amorphous InGaZnO4 of low density (5.24 g/cm³), Ga atom (neighbours O at 1.83, 1.89 and 1.90 Å; H at 1.61 Å; nearest metal Zn at 3.01 Å; 1.61 Å from the defect) at an O vacancy holding two H (charge 0; as two H on metals; the missing O was bonded to 1 In, 1 Ga and 1 Zn; nearest metals Ga at 1.7 Å, Zn at 1.8 Å, In at 2.7 Å, Zn at 2.8 Å and In at 3.5 Å)
functional: HSE06 ΔSCF on r2SCAN geometries
remark: not checked against measurements; a learned potential made the glass
Ga 2p core-level shift (CLS) from the mean Ga binding energy in the pristine film: -0.03 eV

non-crystalline Ga$_2$O$_3$, Ga atom (neighbours O at 1.87, 1.91, 1.91 and 2.01 Å; H at 1.72 Å; nearest metal Ga at 2.86 Å; 1.72 Å from the defect) at an O vacancy holding one H (charge -1; as H on metal; the missing O was bonded to 3 Ga; nearest metals Ga at 1.8 Å, Ga at 1.9 Å, Ga at 2.4 Å, Ga at 3.3 Å and Ga at 3.6 Å)
functional: HSE06 ΔSCF on r2SCAN geometries
remark: not checked against measurements; a learned potential made the glass; metals trap two of the electrons, and in HSE06 such forms are almost never as stable as charge +1; without the cell's charged background, about 0.2 eV higher per unit of positive charge
Ga 2p core-level shift (CLS) from the mean Ga binding energy in the pristine film: 0.43 eV